Within hybrid DFT (HSE06), stannite Cu2HgSiTe4 (I-42m) is found to have a magnetic moment per atom of 0.00 Bohr magnetons per atom. Within DFT (r2SCAN), MgGa2O4 (magnesium gallium oxide) (Pnma) is found to have a magnetic moment per atom of 0.00 Bohr magnetons per atom. ordered Hf0.5Ti0.5N (P63/mmc) was studied in DFT (PBEsol), where its magnetic moment per atom equals 0.00 Bohr magnetons per atom. Within r2SCAN+rVV10, RhIrSe3 (P21/c) is found to have a magnetic moment per atom of 0.00 Bohr magnetons per atom. Within r2SCAN+rVV10, Te3S (P3121) is found to have a magnetic moment per atom of 0.00 Bohr magnetons per atom. Within r2SCAN+U, NiPdO3 (R3c) is found to have a magnetic moment per atom of 0.00 Bohr magnetons per atom. ordered Ba0.5Ca0.5Al4 (P4/mmm) was studied in DFT (r2SCAN), where its magnetic moment per atom equals 0.00 Bohr magnetons per atom. Within r2SCAN+rVV10, GaGe2SbTe6 (R3) is found to have a magnetic moment per atom of 0.00 Bohr magnetons per atom. Ba2PbTiO6 (Pmc21) was studied in DFT (r2SCAN), where its magnetic moment per atom equals 0.00 Bohr magnetons per atom. Within DFT (r2SCAN), ScMnCo2 (Fm-3m) is found to have a magnetic moment per atom of 1.11 Bohr magnetons per atom. Within r2SCAN+rVV10, SrSn2P2 (R-3m) is found to have a magnetic moment per atom of 0.00 Bohr magnetons per atom. Within DFT (r2SCAN), Rb3Y2ScSe6 (C2/m) is found to have a magnetic moment per atom of 0.00 Bohr magnetons per atom. MgTi2Ta2N5 (R-3m) was studied in DFT (r2SCAN), where its magnetic moment per atom equals 0.00 Bohr magnetons per atom. Within r2SCAN+rVV10, BaPbSn2O6 (R3) is found to have a magnetic moment per atom of 0.00 Bohr magnetons per atom. Mg2AsI6F (P-1) was studied in hybrid DFT (HSE06), where its magnetic moment per atom equals 0.00 Bohr magnetons per atom. NiCu3Ga4Al4 (P-43m) was studied in DFT (r2SCAN), where its magnetic moment per atom equals 0.00 Bohr magnetons per atom. Within DFT (r2SCAN), hexagonal Mn3Sn is found to have a magnetic moment per atom of 0.00 Bohr magnetons per atom. VF3 (Cmcm) was studied in DFT (r2SCAN) (remark: the magnetic order is undecided), where its magnetic moment per atom equals 0.50 Bohr magnetons per atom. ErCoB4 (Cmmm) was studied in DFT (r2SCAN) (remark: 4f moments left out), where its magnetic moment per atom equals 0.00 Bohr magnetons per atom. TbMgB5O10 (P21/c) was studied in DFT (r2SCAN) (remark: 4f moments left out), where its magnetic moment per atom equals 0.00 Bohr magnetons per atom. Co3(C2O4)(SeO3)2 (C2/m) was studied in r2SCAN+U, where its magnetic moment per atom equals 0.00 Bohr magnetons per atom. Tl2Ca2Pb2Mg3Ge4S16 (I-42d) was studied in hybrid DFT (HSE06), where its magnetic moment per atom equals 0.00 Bohr magnetons per atom. RbWN2 (Fd-3m) was studied in DFT (r2SCAN), where its magnetic moment per atom equals 0.00 Bohr magnetons per atom. Mo8Si15 (C2/m) was studied in DFT (r2SCAN), where its magnetic moment per atom equals 0.00 Bohr magnetons per atom. Within r2SCAN+rVV10, SrPo4Te3 (P3121) is found to have a magnetic moment per atom of 0.00 Bohr magnetons per atom. Within DFT (r2SCAN), CoAl4Si (I4/mcm) is found to have a magnetic moment per atom of 0.00 Bohr magnetons per atom. Within DFT (r2SCAN), Co2Ni (Cmcm) is found to have a magnetic moment per atom of 1.43 Bohr magnetons per atom. alpha-dinitrogen tetraoxide was studied in r2SCAN+rVV10, where its magnetic moment per atom equals 0.00 Bohr magnetons per atom. Within r2SCAN+rVV10, Nb2MoO8 (P21/c) is found to have a magnetic moment per atom of 0.00 Bohr magnetons per atom. Within DFT (r2SCAN), V4NiB4 (C2/m) is found to have a magnetic moment per atom of 0.00 Bohr magnetons per atom. LaCoS (F-43m) was studied in DFT (r2SCAN), where its magnetic moment per atom equals 0.00 Bohr magnetons per atom. Na6LaBi3 (R-3m) was studied in hybrid DFT (HSE06), where its magnetic moment per atom equals 0.00 Bohr magnetons per atom.